| crystal | symmetry | method | energy of formation [eV/atom] | lab value |
|---|---|---|---|---|
| KCr2F6 | P4/mmm | DFT-r2SCAN | -2.99 | - |
| Ca3In | P63/mmc | DFT-r2SCAN | -0.36 | - |
| Sr$_5$LaFeO$_8$ | #107 | r2SCAN+U | -2.96 | - |
| Ta$_3$Os$_4$IrB$_2$ | #127 | DFT-PBE | -0.41 | - |
| POCl$_3$ | #14 | r2SCAN+D4 | -1.25 | POCl3 (phase not stated): formation enthalpy = -628.9 kJ/mol (298 K) |
| TiAuGa | #187 | DFT-r2SCAN | -0.47 | - |
| TiBeGe | Pnma | DFT-r2SCAN | -0.48 | - |
| KFe$_5$CrS$_7$ | #8 | DFT-r2SCAN | -0.70 | - |